Simulation summary

r²SCAN predicts that Tl_In in InBiTe₂ in R3m, #160 (1/7 substitution) (remark: doubtful) has a c of 24.88 Å.
r²SCAN predicts that Sn₂Si₆C₂Ge₅P in Cm, #8 (distant pair) has an electronic density of states near the Fermi level (within about 0.4 eV) of 0.152 states/eV per atom and an E(pair) − E(isolated defects) of 0.350 eV.
HSE06 predicts that a WMo₂Al₈(100) slab in C2/m, #12 (slab thickness = 13.5 Å) has an electronic density of states near the Fermi level (within about 0.2 eV) of 0.267 states/eV per atom.
LAK gives a neutral Si-on-In antisite in a sheet of InSiS3 (30-atom cell) (remark: doubtful) an electron affinity χ of 4.51 eV.
PBEsol gives a slab model of the (010) surface of FePd₅ (approximately 11 Å thick) a vacuum work function of 5.04 eV.
r²SCAN predicts that a CrMn₂Ga(110) slab in P4/mmm, #123 (slab thickness = 4.0 Å) has a calculated energy band gap of 0.00 eV.
HISS predicts that the (001) surface of Sc3Hf2N4 in C2/m (20.2 Å film) has a vacuum work function of 3.77 eV.
HSE06 predicts that an YScInN₃(010) slab in Pmmn, #59 (slab thickness = 7.1 Å) has an ionization energy of 4.26 eV.
WC predicts that LuAlTa₂O₈ in P2, #3 has a calculated energy band gap of 3.61 eV.
HSE03 gives a ZrIrCu(100) slab in Cmcm, #63 (slab thickness = 6.3 Å) a calculated energy band gap of 0.00 eV.
r²SCAN gives In_Ni in fcc Ni (1/27 substitution) an electronic density of states near the Fermi level (within about 0.4 eV) of 1.204 states/eV per atom, a degree of spin polarisation around EF of -71.41 %, a net spin magnetic moment per cell of 16.19 μ_B and a maximum spin magnetic moment on a single atom of 0.719 μ_B.
HSE06 predicts that a KLiCu₂Cl₄(010) slab in I222, #23 (slab thickness = 11.0 Å) has a calculated energy band gap of 4.10 eV.
HSE06 predicts that As substituting for Se (next to 2 Cd and 4 Mg) in Mg2Cd4S3Se3 in P2/m (1 in 6) (remark: doubtful) has a net spin magnetic moment per cell of 0.000 μ_B and a maximum spin magnetic moment on a single atom of 0.000 μ_B.
r²SCAN gives a neutral Ni vacancy in Sc2MnNiO6 in P21/c (40-atom cell, from the pure elements) (remark: not the ground state) a defect formation enthalpy ΔHf of 3.56 eV.
HSE06 gives Zr_Sc in LaScP in I4/mmm, #139 (25% Zr substitution) an electronic density of states near the Fermi level (within about 0.4 eV) of 0.822 states/eV per atom.
HSE06 predicts that a Ba₂GeO₂Te₂(010) slab in P2₁/m, #11 (slab thickness = 15.9 Å) has an electron affinity χ of 3.46 eV.
LDA gives Fe_Ir (next to 6 Al, 4 Ir, 2 Ru and 2 Ti) in Ti₂Ru₃Ir₃Al₄ in Imm2, #44 (1/6 substitution) (remark: doubtful: it includes the strain energy of another functional's geometry) a ΔE_sub of 1.18 eV.
LDA gives Rh_Ni in TiCoNiCu in F4̄3m, #216 (1/8 substitution) an electronic density of states near the Fermi level (within about 0.4 eV) of 0.591 states/eV per atom.
r²SCAN gives neutral Hᵢ in Sr₂FeTaO₆ in Fm3̄m, #225 (30 atoms per supercell) (remark: not the ground state) a net spin magnetic moment per cell of 14 μ_B and a maximum spin magnetic moment on a single atom of 4.057 μ_B.
vdW-DF-cx gives the (11-20) surface of TiNb3C2P2 in P3m1 (8.1 Å film) (remark: doubtful: it includes the strain energy of another functional's geometry) a specific surface energy of 2.99 J m-2.
PET-MAD-S 1.6 (machine-learned potential) gives ScIn₃Cr₂O₁₂ in Amm2, #38 a shear sound speed (polycrystalline) of 3.118 km s⁻¹ and a Debye temperature derived from elastic moduli of 454.8 K.
r²SCAN gives V₅Se₂S₂ in C2/m, #12 a shortest nearest-neighbor distance of 2.320 Å.
HSE06 predicts that Si substituting for Ga (site 2 of 3) in In4Ga3AlSb8 in Cm (1 in 6) has a calculated energy gap between occupied and unoccupied states of 0.000 eV.
PBEsol predicts that a CdHgTe₂(112̄0) slab in P3m1, #156 (slab thickness = 4.6 Å) has an electron affinity χ of 3.43 eV.
r²SCAN predicts that TiMnCoGe in F4̄3m, #216 has a harmonic mean of the directional hole effective masses of 0.406 m0.
HSE06 predicts that a La₂Mn₂O₃Se₂(100) slab in I4/mmm, #139 (slab thickness = 6.0 Å) (remark: not the ground state) has an electronic density of states near the Fermi level (within about 0.2 eV) of 0.068 states/eV per atom, a degree of spin polarisation around EF of 80.11 % and a maximum spin magnetic moment on a single atom of 4.203 μ_B.
r²SCAN predicts that a Ni₄ZnO₅(100) slab in C2/m, #12 (slab thickness = 12.8 Å) (remark: not the ground state; doubtful) has an electron affinity χ of 4.67 eV.
LDA predicts that a Mn₂Co₃Al(010) slab in Cmmm, #65 (slab thickness = 11.9 Å) has a calculated energy band gap of 0.00 eV.
PBEsol gives the (001) surface of Ti8Zn in I4/mmm (3.9 Å film) an electronic density of states near the Fermi level (within about 0.2 eV) of 1.131 states/eV per atom.
WC gives Ge_In in a sheet of InSbO₃ (1/6 substitution) an ionization energy of 3.16 eV.
HSE06 predicts that a MgCd₂O₃(100) slab in Cmc2₁, #36 (slab thickness = 5.3 Å) has a specific surface energy of 0.93 J m-2.
TASK predicts that a CsMoO₃(001) slab in P2₁/m, #11 (slab thickness = 14.2 Å) has an ionization energy of 2.86 eV.